fluorinated ZnO(10-10) (wurtzite) with F at 11.9 per nm², surface Zn atom (bonded to 3 F and O, and to F of the adsorbate; 1.2 Å below the adsorbate-free surface's top heavy atom) beside reacted NF3 (split into NO (with O from the slab, with no bond to the surface) and 3 × F (on Zn)), coverage 0.75 per nm² by PBEsol ΔSCF on r²SCAN+rVV10 geometries (remark: its lab check passed, but had no case like this; the surface is metastable, as it has a lower form; its calibration, in a metal, may not carry over; other products may be lower) => Zn 2p3/2 BE (vs. E$_{vac}$ of the adsorbate-free surface, one-point calibration to experiment) 1028.23 eV